First-principles data

At the r2SCAN molecular dynamics level, the recoil ejection of N from the surface of initially clean Mo(110) with 10.7 N atoms added per nm² (N knocked outward at 0° to the surface normal, starting 0.33 Å below the highest atom, 3 N-Mo bonds to the substrate, 0.84 nm² supercell at 0 K) (remark: this method missed its lab check on differences between elements' cohesive energies; a weaker kick sends it skimming sideways, and might free it in the end; from the kinematics of one elastic head-on hit from behind, so not a sputtering threshold) shows a lowest helium-ion bombardment energy capable of producing the threshold recoil of 14.0 eV, a lowest neon-ion bombardment energy capable of producing the threshold recoil of 10.0 eV, a lowest argon-ion bombardment energy capable of producing the threshold recoil of 12.6 eV, a lowest krypton-ion bombardment energy capable of producing the threshold recoil of 19.8 eV, a lowest xenon-ion bombardment energy capable of producing the threshold recoil of 27.8 eV and an electron beam energy at the knock-on threshold of 58.5 keV.